DFT results

r²SCAN+rVV10 run on Rb2AsH [Cmcm] finished: E(VB) − E(VB−1) = 0.00 eV
r2SCAN run on Fe2YGeC [Cmcm] (remark: metallic, and in good metals electrons carry most of the heat) finished: bulk/shear modulus ratio = 1.76, compressional wave velocity = 5.98 km s⁻¹, transverse acoustic velocity = 3.40 km s⁻¹, average acoustic velocity = 3.78 km s⁻¹, ΘD = 465 K, κ_min = 1.2 W m⁻¹ K⁻¹
HSE06 run on ordered Ga0.5Al0.5Bi [I-42d] finished: theoretical band gap with SOC = 0.00 eV
r2SCAN run on YIrGa3 [P21/m] finished: occupation n_4p per Ga atom = 2.1, Ga 4p-band center vs. EF (occupied states) = -3.51 eV
r2SCAN run on Rh9WNb2 [P4/mmm] finished: ⟨ε2^inter⟩ (800–2500 nm) = 39
r2SCAN run on Nb12PtSn3 [Pmmm] finished: mean atomic volume = 18.3 Å³ per atom
r2SCAN run on Zn3Ba [Cmcm] finished: bulk modulus B = 43 GPa
r²SCAN shifted to the HSE06 gap run on KBS4O14 [Cc] finished: direct-transition absorption onset at α = 1 × 10⁴ cm⁻¹ = 8.45 eV, theoretical excess of the optical onset over the energy gap = 0.59 eV, direct-transition absorption onset at α = 10 × 10⁴ cm⁻¹ = 9.04 eV, linear absorption coefficient (direct transitions, 589 nm) = 0.00 per μm, ideal solar cell efficiency for a 0.5 μm thick absorber with direct absorption only = 0.0 %